freestanding (100)-oriented monoclinic HfO₂ (P21/c) thin film with a thickness of 6 cation layers, 2 Cl in place of one O, substitution density 1 per 27 Å² on each surface by one-shot HSE06 on r2SCAN+rVV10 orbitals and geometries (remark: this method missed its lab check; the k-mesh can miss a band edge) → ionisation potential from the bulk valence band maximum averaged over the two faces 9.36 eV
Pca2_1 Hf₀.₅Zr₀.₅O₂ (010) slab in vacuum (3 cation layers), c-axis polarization, alternating hafnium and zirconium planes, uncovered surfaces by r2SCAN+rVV10 (remark: not checked against measurements; it may have no barrier to the lower form; only metastable; the k-mesh can miss a band edge) → IE (higher-E_vac face) 7.33 eV, depth of the valence band maximum below the lower of the two surface vacuum levels 7.18 eV, higher-vacuum-level-side electron affinity 3.69 eV, χ (surface with lower E_vac) 3.55 eV, computed band gap (counting any surface states) 3.63 eV
freestanding (1̄01)-oriented monoclinic ZrO₂ (P21/c) thin film with a thickness of 16 cation layers, without adsorbed species by one-shot HSE06 on r2SCAN+rVV10 orbitals and geometries (remark: not checked against measurements; the k-mesh can miss a band edge) → mean ionization potential (IP) of the top and bottom surfaces 7.30 eV, electron affinity averaged over both surfaces 1.95 eV, computed band gap (counting any surface states) 5.36 eV